Simulation summary

At the PBEsol+DMFT level, Fe4CoIn2 (R-3m) shows a long-time d-shell moment in the paramagnet (maximum over sites) of 2.162 μB and a maximum instantaneous local moment of a d shell of 2.519 μB.
According to PBEsol+DMFT, HfNb3O6 (R-3) has a long-time d-shell moment in the paramagnet (maximum over sites) of 0.000 μB and a maximum instantaneous local moment of a d shell of 1.516 μB.
At the PBEsol+DMFT level, V3IrN (Pm-3m) shows a long-time d-shell moment in the paramagnet (maximum over sites) of 0.242 μB, a maximum instantaneous local moment of a d shell of 1.838 μB and a quasiparticle mass enhancement of 1.317.
At the PBEsol+DMFT level, Ti3VC2P2 (P-3m1) (uniaxial [0001] strain of +2.4%) shows a long-time d-shell moment in the paramagnet (maximum over sites) of 0.178 μB, a maximum instantaneous local moment of a d shell of 1.787 μB and a quasiparticle mass enhancement of 1.123.
According to PBEsol+DMFT, FeC4O4 (Ibam) has a long-time d-shell moment in the paramagnet (maximum over sites) of 0.069 μB and a maximum instantaneous local moment of a d shell of 1.509 μB.
According to PBEsol+DMFT, CoAg5 (Cmmm) (remark: not the ground state) has a long-time d-shell moment in the paramagnet (maximum over sites) of 1.880 μB and a maximum instantaneous local moment of a d shell of 1.954 μB.
According to PBEsol+DMFT, Fe5Ga3 (Cmmm) has a long-time d-shell moment in the paramagnet (maximum over sites) of 2.287 μB and a maximum instantaneous local moment of a d shell of 2.584 μB.
At the PBEsol+DMFT level, SrCaFeGeO6 (P42/mmc) shows a long-time d-shell moment in the paramagnet (maximum over sites) of 3.723 μB and a maximum instantaneous local moment of a d shell of 3.886 μB.
At the PBEsol+DMFT level, CuV2O6 (P-1) (-0.8% biaxial strain in the (001) plane) shows a long-time d-shell moment in the paramagnet (maximum over sites) of 0.805 μB and a maximum instantaneous local moment of a d shell of 0.934 μB.
At the PBEsol+DMFT level, AgCo3CuAl3 (P4mm) shows a long-time d-shell moment in the paramagnet (maximum over sites) of 1.406 μB, a maximum instantaneous local moment of a d shell of 1.773 μB and a quasiparticle mass enhancement of 3.468.
According to PBEsol+DMFT, Be5Fe (F-43m) (ε = +3% along [001], all other strain components zero) has a long-time d-shell moment in the paramagnet (maximum over sites) of 0.891 μB, a maximum instantaneous local moment of a d shell of 1.792 μB and a quasiparticle mass enhancement of 1.916.
According to PBEsol+DMFT, Mg2In3MnS8 (R-3m) has a long-time d-shell moment in the paramagnet (maximum over sites) of 4.000 μB and a maximum instantaneous local moment of a d shell of 4.120 μB.
According to PBEsol+DMFT, PtCoGeSi (P4mm) (on the lattice of PtTiGeSi) has a long-time d-shell moment in the paramagnet (maximum over sites) of 0.441 μB, a maximum instantaneous local moment of a d shell of 1.435 μB and a quasiparticle mass enhancement of 1.631.
According to PBEsol+DMFT, Pt3NiS8 (R-3m) (+1.6% (10-10) biaxial strain) has a long-time d-shell moment in the paramagnet (maximum over sites) of 0.041 μB and a maximum instantaneous local moment of a d shell of 1.107 μB.
At the PBEsol+DMFT level, MoPt12 (Im-3) shows a long-time d-shell moment in the paramagnet (maximum over sites) of 0.102 μB, a maximum instantaneous local moment of a d shell of 1.755 μB and a quasiparticle mass enhancement of 1.004.
According to PBEsol+DMFT, BaLa2Co (R-3m) has a long-time d-shell moment in the paramagnet (maximum over sites) of 0.032 μB, a maximum instantaneous local moment of a d shell of 1.378 μB and a quasiparticle mass enhancement of 1.035.
According to PBEsol+DMFT, Fe2Ni (Immm) (-1% (010) biaxial strain) has a long-time d-shell moment in the paramagnet (maximum over sites) of 1.542 μB, a maximum instantaneous local moment of a d shell of 2.280 μB and a quasiparticle mass enhancement of 3.224.
At the PBEsol+DMFT level, MoAlO2 (R-3m) (pressurized to 8 GPa) shows a long-time d-shell moment in the paramagnet (maximum over sites) of 0.093 μB, a maximum instantaneous local moment of a d shell of 1.612 μB and a quasiparticle mass enhancement of 1.116.
According to PBEsol+DMFT, La2Ni4ZnTl3 (P-4m2) has a long-time d-shell moment in the paramagnet (maximum over sites) of 0.143 μB, a maximum instantaneous local moment of a d shell of 0.994 μB and a quasiparticle mass enhancement of 1.268.
At the PBEsol+DMFT level, Y2MnS4 (Fd-3m) (ε = +3% along [001], all other strain components zero) shows a long-time d-shell moment in the paramagnet (maximum over sites) of 4.772 μB and a maximum instantaneous local moment of a d shell of 4.796 μB.
According to PBEsol+DMFT, MgTi2Pt4Zn (R-3m) has a long-time d-shell moment in the paramagnet (maximum over sites) of 0.162 μB, a maximum instantaneous local moment of a d shell of 1.568 μB and a quasiparticle mass enhancement of 1.103.
At the PBEsol+DMFT level, Ba2FePtN (P4/mmm) (pressurized to 4 GPa) shows a long-time d-shell moment in the paramagnet (maximum over sites) of 2.806 μB and a maximum instantaneous local moment of a d shell of 2.953 μB.
At the PBEsol+DMFT level, MnFe2Al3 (Cmmm) (at 8 GPa) shows a long-time d-shell moment in the paramagnet (maximum over sites) of 2.272 μB and a maximum instantaneous local moment of a d shell of 2.706 μB.
At the PBEsol+DMFT level, Y3Ni2MnAl3 (P-62m) (-2.25% (0001) biaxial strain) shows a long-time d-shell moment in the paramagnet (maximum over sites) of 2.684 μB and a maximum instantaneous local moment of a d shell of 3.029 μB.
According to PBEsol+DMFT, Mn2Fe3Ni2 (I4mm) has a long-time d-shell moment in the paramagnet (maximum over sites) of 1.602 μB, a maximum instantaneous local moment of a d shell of 2.302 μB and a quasiparticle mass enhancement of 2.394.
At the PBEsol+DMFT level, AlNb3 (Immm) shows a long-time d-shell moment in the paramagnet (maximum over sites) of 0.138 μB, a maximum instantaneous local moment of a d shell of 1.737 μB and a quasiparticle mass enhancement of 1.113.
At the PBEsol+DMFT level, WTa3Co7Cu (P3m1) shows a long-time d-shell moment in the paramagnet (maximum over sites) of 0.355 μB, a maximum instantaneous local moment of a d shell of 1.489 μB and a quasiparticle mass enhancement of 1.372.
According to PBEsol+DMFT, L12 Fe3Ga has a long-time d-shell moment in the paramagnet (maximum over sites) of 1.776 μB and a maximum instantaneous local moment of a d shell of 2.322 μB.
At the PBEsol+DMFT level, C40 MoSi2 (uniaxial [0001] strain of -3%) shows a long-time d-shell moment in the paramagnet (maximum over sites) of 0.000 μB and a maximum instantaneous local moment of a d shell of 1.670 μB.
According to PBEsol+DMFT, L12 FePd3 (uniaxial [110] strain of -2.4%) has a long-time d-shell moment in the paramagnet (maximum over sites) of 2.965 μB and a maximum instantaneous local moment of a d shell of 3.076 μB.
At the PBEsol+DMFT level, MnCo7 (Fm-3m) (-1% (110) biaxial strain) shows a long-time d-shell moment in the paramagnet (maximum over sites) of 2.114 μB and a maximum instantaneous local moment of a d shell of 2.780 μB.
At the PBEsol+DMFT level, La2TiZnAs2O2 (P-4m2) (ε = +1.5% along [100], all other strain components zero) shows a long-time d-shell moment in the paramagnet (maximum over sites) of 0.494 μB, a maximum instantaneous local moment of a d shell of 1.700 μB and a quasiparticle mass enhancement of 1.364.